| Crystal | Symmetry | Method | Result |
|---|---|---|---|
| orthorhombic RhY<sub>2</sub>SbO<sub>7</sub> | Imma | r²SCAN | field gradient Vzz (Rh) -7.29 ×10²¹ V/m²; field gradient's asymmetry (Rh) 0.18; field gradient Vzz (Sb) 11.8 ×10²¹ V/m²; field gradient's asymmetry (Sb) 0.38; quadrupole coupling size (Sb) 155 MHz; highest NQR line (Sb) 45.4 MHz |
| RhCuSb6 | C2/m | r²SCAN+rVV10 | field gradient Vzz (Rh) -1.59 ×10²¹ V/m²; field gradient's asymmetry (Rh) 0.88; field gradient Vzz (Cu) 0.56 ×10²¹ V/m²; field gradient's asymmetry (Cu) 0.61; quadrupole coupling size (Cu) 2.97 MHz; highest NQR line (Cu) 1.58 MHz |
| Fe3V2Sb(PO4)6 | R3 | r²SCAN+U | field gradient Vzz (Sb) -0.039 ×10²¹ V/m²; field gradient's asymmetry (Sb) 0.00; quadrupole coupling size (Sb) 0.510 MHz; highest NQR line (Sb) 0.153 MHz |
| trigonal RhAlPtO<sub>6</sub> | P-31c | r²SCAN | field gradient Vzz (Al) 0.28 ×10²¹ V/m²; field gradient's asymmetry (Al) 0.00; quadrupole coupling size (Al) 0.977 MHz; highest NQR line (Al) 0.293 MHz; field gradient Vzz (Rh) 9.26 ×10²¹ V/m²; field gradient's asymmetry (Rh) 0.00 |
| monoclinic ordered Ta<sub>0.5</sub>Nb<sub>0.5</sub>S<sub>2</sub> | Pm | r²SCAN+rVV10 | field gradient Vzz (Ta) -18.1 ×10²¹ V/m²; field gradient's asymmetry (Ta) 0.03; quadrupole coupling size (Ta) 1387 MHz; highest NQR line (Ta) 297 MHz; field gradient Vzz (Nb) -7.46 ×10²¹ V/m²; field gradient's asymmetry (Nb) 0.17 |
| orthorhombic AgLaBaS<sub>3</sub> | Pnma | r²SCAN+rVV10 | field gradient Vzz (La) -3.39 ×10²¹ V/m²; field gradient's asymmetry (La) 0.94; quadrupole coupling size (La) 16.9 MHz; highest NQR line (La) 3.28 MHz |
| ZrCoAs | Pnma | r²SCAN | field gradient Vzz (Zr) -4.09 ×10²¹ V/m²; field gradient's asymmetry (Zr) 0.33; quadrupole coupling size (Zr) 17.4 MHz; highest NQR line (Zr) 5.12 MHz; field gradient Vzz (Co) 1.65 ×10²¹ V/m²; field gradient's asymmetry (Co) 0.28 |
| Ta4FeGe | P4/mcc | r²SCAN | field gradient Vzz (Ge) 10.6 ×10²¹ V/m²; field gradient's asymmetry (Ge) 0.01; quadrupole coupling size (Ge) 50.2 MHz; highest NQR line (Ge) 8.37 MHz |
| tetragonal CaCs<sub>2</sub>F<sub>4</sub> | I4/mmm | r²SCAN | field gradient Vzz (Cs) -2.41 ×10²¹ V/m²; field gradient's asymmetry (Cs) 0.00; quadrupole coupling size (Cs) 0.200 MHz; highest NQR line (Cs) 0.043 MHz; field gradient Vzz (Ca) -0.56 ×10²¹ V/m²; field gradient's asymmetry (Ca) 0.00 |
| luzonite-type In<sub>0.25</sub>Ga<sub>0.75</sub>P | P-43m | r²SCAN | field gradient Vzz (In) 0.00 ×10²¹ V/m²; field gradient Vzz (Ga) -1.47 ×10²¹ V/m²; field gradient's asymmetry (Ga) 0.00; quadrupole coupling size (Ga) 6.09 MHz; highest NQR line (Ga) 3.05 MHz; field gradient Vzz (P) -1.37 ×10²¹ V/m² |
| orthorhombic Zn<sub>2</sub>PtMg | Pmmn | r²SCAN | field gradient Vzz (Mg) 1.19 ×10²¹ V/m²; field gradient's asymmetry (Mg) 0.12; quadrupole coupling size (Mg) 5.70 MHz; highest NQR line (Mg) 1.71 MHz; field gradient Vzz (Zn) -2.46 ×10²¹ V/m²; field gradient's asymmetry (Zn) 0.65 |
| V2WRu3 | P4/mmm | r²SCAN | field gradient Vzz (V) 1.68 ×10²¹ V/m²; field gradient's asymmetry (V) 0.00; quadrupole coupling size (V) 2.12 MHz; highest NQR line (V) 0.454 MHz; field gradient Vzz (W) 0.79 ×10²¹ V/m²; field gradient's asymmetry (W) 0.00 |